Computed values

Within PET-MAD, harmonic, on a structure that the potential relaxed and DFT didn't, TaLiH<sub>4</sub> [P4/mmm, #123] (element: H) is found to have a √⟨u²⟩ per Cartesian direction for H at T = 298 K (machine-learned force field) of 0.133 Å.